Calculated properties

Formula, Case, Functional, Remark, Result
Ru(10-10) (clean surface), "reaction SiMe3(NMe2) → C5H14NSi* + H* (by C-H scission; SiMe3(NMe2) = (dimethylamino)trimethylsilane), simulation cell cross-section 0.92 nm²", RPBE//r2SCAN+rVV10, not checked against measurements; its electronic state is in doubt; r2SCAN+rVV10's magnetism here may be an artefact, "energy of the adsorbed products relative to the separated reactants, with surface annealing -0.20 eV"
a-SiO₂ with a surface OH coverage of 4.1 per nm², "reaction O-[C5H13O2Si]* + Mo(NtBu)2(NMe2)2 → O-Mo(NtBu)2(NMe2)* + [C5H13O2Si]NMe2 (Mo(NtBu)2(NMe2)2 = bis(tert-butylimido)bis(dimethylamido)molybdenum) at a full inhibitor layer of trimethoxy(propyl)silane (bound by Si(nPr)(OMe)3 + H* → SiC5H13O2* + CH4O; 2.8 per nm²), less one molecule per cell,, simulation cell cross-section 1.45 nm²", rev-vdW-DF2//r2SCAN+rVV10, not checked against measurements; one patch of a glass that a learned potential made; the separated products may be too high; the slab has a lower form, energy of the separated products relative to the separated reactants 0.71 eV
decomposition of surface-bound BHCl₂ to surface-bound BCl₂ and hydrogen adatom on Mo(111), -, RPBE//rev-vdW-DF2, not checked against measurements, reaction energy with each species adsorbed separately 0.35 eV
splitting of chemisorbed SiClF into adsorbed SiF and a chlorine adatom on Si-terminated TaSi₂(10-12), -, optB88-vdW//rev-vdW-DF2, not checked against measurements, reaction energy with each species adsorbed separately -0.49 eV